EtOH adsorbed on GaAs(100)-(2×2), ending in As dimers with one H each, undissociated, 0.78 molecules/nm²
functional: r2SCAN+rVV10
minimum non-bonding separation of adsorbate H from surface As: 2.59 Å

SiBrI2 adsorbed on the ScSi (010) face terminated by scandium and silicon (c axis shortest, b axis longest)
functional: rev-vdW-DF2
remark: some starts fell apart, so it may be short-lived
shortest Si–Sc bond length between adsorbate and surface: 2.71 Å
shortest I–Sc bond length between adsorbate and surface: 2.92 Å
adsorbate Br–Si bond length: 2.31 Å
longest silicon-iodine bond length in the adsorbate: 2.81 Å

B-niobium(V) oxide, Cr_i defect
functional: r2SCAN with HSE06 band edges
remark: a lower state may be missing; an unsure finite-size correction; such peaks were too low in GaN
PL peak position for radiative electron capture by the +4 charge state: 1.33 eV

the reaction Mo((CH3)3CN)2(N(CH3)2)2* → Mo((CH3)3CN)2(N(CH3)2)* + N(CH3)2* on Mo(321) precovered with 16.2 B per nm², 1.67 nm² cell
functional: harmonic transition-state theory on RPBE//rev-vdW-DF2
remark: may be too fast, as any rise to the separated fragments isn't counted
common logarithm of the reaction probability per molecule striking the surface from the gas at 300 °C: -8.7

ZrCp(NMe2)3 adsorbed on bare bixbyite In2O3(111), undissociated, 0.56 molecules/nm²
functional: ωB97M-V//r2SCAN+rVV10
remark: not checked against measurements
ΔE_ads (negative means binding): -3.04 eV

orthorhombic Ru2Si (Pnma, #62), v_Ru–N_i pair, vacancy at the Ru 4c site, NN shell Si at 2.45 Å
functional: PBEsol
remark: not checked against measurements
ΔEf relative to the most stable N site (Ru-rich limit set by E_f = 0 for a native defect): 1.14 eV
ΔEf relative to the most stable N site (Si-rich limit set by E_f = 0 for a native defect): 0.46 eV
relative formation energy of N (most stable site = 0) at chemical potentials midway between the two limits: 0.80 eV

alpha-Al2O3 (R-3c), Rh on Al's site, charge -1, spin 1/2, about C1 symmetry, nucleus: O with 3 Al at 1.78 to 1.93 Å and 1 Rh at 2.21 Å, 2.21 Å from the atom with the most spin
functional: HSE06
¹⁷O hyperfine coupling (Axx + Ayy + Azz)/3: -79.9 MHz
uniaxial hyperfine constant b of the oxygen-17 nucleus (A∥ = a + 2b): -16.1 MHz
¹⁷O nuclear quadrupole coupling e²Qq/h: 2.37 MHz
quadrupolar asymmetry parameter ηQ: 0.63
Voronoi spin population of the atom: 0.096 electrons
s-orbital spin population in the atom's PAW sphere: 0.009 electrons

amorphous indium-zinc oxide (1:2 In:Zn), O atom (bonded to 1 In and 3 Zn; 2.26 Å from the defect) at an O vacancy (charge +2; the missing O was bonded to 2 In and 2 Zn; nearest metals In at 2.4 Å, Zn at 2.5 Å, Zn at 2.7 Å, In at 2.8 Å and Zn at 2.9 Å)
functional: LAK on r2SCAN geometries
remark: such values missed their lab check; a learned potential made the glass; includes a lasting rearrangement of the glass
¹⁷O quadrupole coupling C_Q (eQV_zz/h): -1.62 MHz

amorphous In-Ga oxide (In:Ga = 1:1), In atom (bonded to 4 O; to 5 O without the defect; 2.20 Å from the defect) at an O vacancy holding one H (charge +1; as H on metal; the missing O was bonded to 2 In and 1 Ga; nearest metals Ga at 1.7 Å, In at 2.2 Å, In at 2.3 Å, In at 3.6 Å and In at 3.7 Å)
functional: r2SCAN
remark: not checked against measurements; a learned potential made the glass; without the cell's charged background, about 0.2 eV higher per unit of positive charge; with the core hole its sign may differ
initial-state In 1s core-level binding energy shift relative to the In average in the defect-free film: 0.67 eV
In 1s binding energy shift in the initial-state approximation, relative to the same atom without the defect: 0.38 eV

amorphous indium-zinc oxide (1:3 In:Zn), O atom (neighbours Zn at 1.92 Å (which has 4 O), Zn at 1.98 Å (4 O), Zn at 2.04 Å (4 O), Zn at 2.14 Å (4 O); 2.38 Å from the defect) at an O vacancy holding two H (charge 0; as two H on metals; the missing O was bonded to 4 Zn; nearest metals Zn at 1.7 Å, Zn at 2.0 Å, Zn at 2.5 Å, Zn at 3.1 Å and Zn at 3.4 Å)
functional: LAK on r2SCAN geometries
remark: such values missed their lab check; a learned potential made the glass; includes a lasting rearrangement of the glass; the sign means little, as η is near 1
¹⁷O quadrupole coupling C_Q (eQV_zz/h): -2.69 MHz
ηQ: 0.94

reaction Cu(iPr-amd)* → Cu(CH3CH(CH3)NC(CH3)NC(CH3)CH3)* + H* on Al/Cu-terminated θ-CuAl2(101), iPr-amd: N,N'-diisopropylacetamidinate
functional: rev-vdW-DF2
remark: this method puts whole depositions too far uphill
reaction energy for separately adsorbed reactants and products: 0.50 eV

metathesis reaction CuI + TiCl4 → CuCl + TiCl3I in the gas phase
functional: r2SCAN-D4 on a saddle from the learned potential OrbMol-v2
remark: not checked against measurements; DFT didn't confirm this saddle
TS electronic energy relative to the isolated reactants (singlet surface, step 1 of 2): -65.3 kJ/mol

breaking of the silicon-silicon bond in SiF3-Si(OH)3 (a molecular model of silicon) by HF under aqueous conditions, with 3 extra explicit water molecules and 1 M etchant, via an associative route
functional: r2SCAN-D4/SMD//B3LYP-D4
remark: this method missed its lab check
ΔG of the reactant complex vs. separated reactants (25 °C): 15.4 kJ/mol
Gibbs energy of the first transition state relative to the separated reactants (Si-F forms, Si-O forms and H transfer, 25 °C): 44.0 kJ/mol
ΔG of the first intermediate (adduct) vs. separated reactants at 25 °C: 15.2 kJ/mol
free-energy change at 25 °C on going from the separated reactants to the second transition state (in which Si–Si breaks and H is transferred): 92.2 kJ/mol
Gibbs free energy of the second intermediate (bond cleaved, new group on the central atom) relative to the separated reactants at 25 °C: 69.7 kJ/mol
relative Gibbs energy of the post-reaction complex (25 °C, separated reactants as zero): -127.2 kJ/mol

wurtzite aluminum nitride (P6_3mc, #186), P_N defect, total magnetic moment 0 μB for q = +2 and 1 μB for q = +1, metastable configuration at q = +2
functional: HSE06
remark: a lower electronic state was found; one vibration describes it poorly; such values missed their lab check
Huang–Rhys factor in charge state +2, starting from the geometry of charge state +1: 21
effective vibrational energy ħΩ of the charge +2 state along the +2/+1 configuration coordinate: 46 meV
Huang–Rhys factor in charge state +1, starting from the geometry of charge state +2: 56
effective vibrational energy ħΩ of the charge +1 state along the +2/+1 configuration coordinate: 54 meV
0 K emission peak width (FWHM) for capture of a CBM electron by the +2 charge state: 0.54 eV

amorphous gallium-zinc oxide (1:5 Ga:Zn), Zn atom (bonded to 4 O; to 5 O without the defect; 2.30 Å from the defect) at an O vacancy holding two H (charge +2; as one H on metal and a hydroxyl; the missing O was bonded to 1 Ga and 3 Zn; nearest metals Ga at 1.7 Å, Zn at 2.1 Å, Zn at 2.1 Å, Zn at 2.3 Å and Zn at 3.4 Å)
functional: r2SCAN
remark: such values missed their lab check; a learned potential made the glass; the sign means little, as η is near 1
zinc-67 quadrupolar coupling C_Q: 21.6 MHz
ηQ: 0.98

amorphous mixed oxide of indium, gallium and zinc in the atomic proportions 2:3:1, O atom (bonded to 3 In; 1.81 Å from the defect) at interstitial H (charge -1; as a hydroxyl; nearest metals In at 2.6 Å, In at 2.7 Å, In at 2.7 Å, In at 2.8 Å and In at 2.9 Å)
functional: LAK on r2SCAN geometries
remark: such values missed their lab check; a learned potential made the glass; it may ionize in a larger cell; metals trap two of the electrons, and in HSE06 such forms are almost never as stable as charge +1; includes a lasting rearrangement of the glass
¹⁷O quadrupole coupling C_Q (eQV_zz/h): 3.47 MHz

amorphous indium-zinc oxide (1:5 In:Zn), Zn atom (bonded to 4 O; 3.32 Å from the defect) at an O vacancy (charge +2; the missing O was bonded to 4 Zn; nearest metals Zn at 1.9 Å, Zn at 2.0 Å, Zn at 2.1 Å, Zn at 2.9 Å and Zn at 3.3 Å)
functional: HSE06 on r2SCAN geometries
remark: such values missed their lab check; a learned potential made the glass
zinc-67 quadrupolar coupling C_Q: -27.7 MHz

hexagonal Pd2Si (palladium silicide) (P-62m, #189), K diffusing by the vacancy mechanism, occupying the Pd lattice site, associated with a missing Pd atom
functional: RPBE on r2SCAN geometries
remark: not checked against measurements; activation energies built on it missed their lab check
migration barrier within the (001) plane: 1.21 eV
upper bound on the migration barrier for three-dimensional diffusion: 4.04 eV
peak energy of the highest impurity–vacancy exchange step, measured from the most strongly bound impurity–vacancy pair: 1.20 eV

bare (010) surface of β-Ga2O3, band of the Si-O stretch of O bonded to two Ga and Si (one mode per cell) at the reacting site after the step SiMe3(NMe2) → SiMe3* + NMe2*, 1.4 nm² surface cell
functional: PBEsol
remark: such values missed their lab check in r2SCAN+rVV10; the product may have lower forms
vibrational frequency in the harmonic approximation: 752 cm-1

N-for-O substitution in amorphous Ga-Zn oxide with 5 Ga to every 1 Zn, O position with first-shell Ga at 1.84, 1.88, 1.90 Å in the undefected host, EF at the CB minimum, (1/2)N2 and (1/2)O2 as energy references
functional: DD-PBE0
remark: a learned potential made the glass; not checked against measurements, and a related check on crystals missed; one site in one model
defect formation energy, q = +1: 7.10 eV
defect formation energy, q = -1: 2.55 eV

gaseous W(CO)4(thf)⁻, doublet, anion of: tetracarbonyl(tetrahydrofuran)tungsten
functional: ωB97X-D3(BJ)
vibrational zero-point energy: 4.131 eV

clean (111) surface of iridium, band of the antisymmetric deformation of CH3 bonded to N (the lower in wavenumber of 2 such; one mode per cell) at the reacting site before the step NMe2* + H* → HNMe2 (earlier: HNMe2 dissociates at a bond to H), 1.0 nm² surface cell
functional: PBEsol
remark: such values missed their lab check in r2SCAN+rVV10
vibrational frequency in the harmonic approximation: 1299 cm-1

SiHCl2* on Co/Si-terminated CoSi(100) bearing 0.6 pre-adsorbed 1,4-diisopropyl-1,4-diazabutadiene (iPr-dad) molecules per nm², 1.56 nm² cell, iPr-dad: 1,4-diisopropyl-1,4-diazabutadiene
functional: RPBE//rev-vdW-DF2
remark: the same calculation in rev-vdW-DF2 missed its lab check on clean surfaces
energy of formation from HCl(g), SiH4(g) and H2(g): -1.91 eV

one N atom on free-standing graphene with a divacancy
functional: rev-vdW-DF2 on r2SCAN+rVV10 geometries
remark: barely checked against measurements
BE at the most stable site (vs. gas-phase atom, positive if bound): 7.23 eV
energy relative to ½ N2, at its deepest site: -2.11 eV
energy relative to an adatom on the pristine sheet, at its deepest site: -6.44 eV

V_O defect in amorphous Ga-Zn oxide, Ga/Zn = 1/1, number of atoms: 162, sample index: 5, Fermi level: CBM, reference: ½O2
functional: HSE06
remark: a learned potential made the glass; not checked against measurements
min. E_f over sites (charge state +2): 3.32 eV

rutile tin dioxide, vanadium substitutional on Sn, net spin moment: 1 μB for charge +2, 0 μB for charge +1
functional: HSE06
remark: such energies were too low in their lab check
classical (Franck-Condon) emission energy for radiative electron capture at charge +2: 1.41 eV
vertical photoionization energy for hole emission from charge state +2: 1.45 eV

polar o-phase HfO2 (Pca2_1) doped with Sr on 3.12% of cation sites, with 1.56% of the O sites vacant for charge compensation and a further 3.12% vacant uncompensated, no applied stress, one quasirandom Hf31SrO61 supercell, single-domain homogeneous reversal, Pbcm-mediated, O crossing from one side of the cation planes to the other
functional: r2SCAN+rVV10
mean anion travel with respect to the cation sublattice: 0.702 Å
anion effective charge Z_eff averaged over its displacement: -2.04 e

amorphous mixed oxide of indium, gallium and zinc in the atomic proportions 10:1:1, In atom (bonded to 5 O; 3.54 Å from the defect) (the higher in coupling of 2 such) at an O vacancy (charge 0; the missing O was bonded to 3 In and 1 Ga; nearest metals Ga at 1.7 Å, In at 1.9 Å, In at 2.4 Å, In at 2.9 Å and In at 3.5 Å)
functional: LAK on r2SCAN geometries
remark: such values missed their lab check, which had only other elements; a learned potential made the glass
¹¹⁵In NMR quadrupolar coupling parameter C_Q: -148 MHz

amorphous mixed oxide of indium, gallium and zinc in the atomic proportions 1:1:2, O atom (neighbours Ga at 1.82 Å (which has 4 O), Zn at 1.93 Å (4 O), Ga at 1.93 Å (4 O); 2.91 Å from the defect) at an O vacancy (charge 0; the missing O was bonded to 2 In and 1 Ga; nearest metals Ga at 1.5 Å, In at 1.7 Å, In at 2.2 Å, Ga at 3.3 Å and Ga at 3.5 Å), broadened by 1 eV, energy scale aligned to the experimental peak of ZnO
functional: LAK with a full core hole on r2SCAN geometries
remark: not checked against measurements; a learned potential made the glass
O K-edge XANES peak height (absolute cross section, peak 1 of 2): 0.98 Mb
cross section at the 2nd of 2 maxima in the O K-edge NEXAFS: 0.59 Mb

aluminum vacancy near the Al2O3/Al0.25Ga0.75N(0001) interface, Al0.25Ga0.75N side of interface 1, the Ga-face (0001) of Al0.25Ga0.75N facing Al2O3, 0.8 Å in, 3 N and 1 O neighbours
functional: HSE06
remark: one site in one model; this method missed its lab check
ε(-1/-2) − E_VBM, Al0.25Ga0.75N: 1.86 eV
depth of the (-1/-2) level below the Al0.25Ga0.75N conduction band minimum: 1.86 eV
ε(-1/-2) − E_VBM, a-Al2O3: 2.08 eV
(-1/-2) charge transition level below the CBM of amorphous Al2O3: 3.36 eV
ε(-2/-3) − E_VBM, Al0.25Ga0.75N: 2.38 eV
depth of the (-2/-3) level below the Al0.25Ga0.75N conduction band minimum: 1.33 eV

the reaction Ti(N(CH3)2)2Cl2* → Ti(N(CH3)2)2Cl* + Cl* on Si/Ti-terminated C54-TiSi2(131) (axes a < b < c)
functional: optB88-vdW//rev-vdW-DF2
remark: this method puts whole depositions too far uphill
reaction energy for separately adsorbed reactants and products: -0.98 eV

Si–Si bond cleavage by aqueous HF2⁻ at the (100)-like SiH2-Si edge site of the H-terminated Si10 cage cluster, with 3 extra explicit water molecules and 1 M etchant, via an associative route
functional: r2SCAN-D4/SMD//B3LYP-D4
remark: this method missed its lab check; rough, as its top isn't a saddle; B3LYP-D4 and ωB97M-V disagree, so the saddle may be misplaced
log10 of the pseudo-first-order Eyring rate constant per bond in s⁻¹ at 25 °C and 1 mol/L etchant: -3.7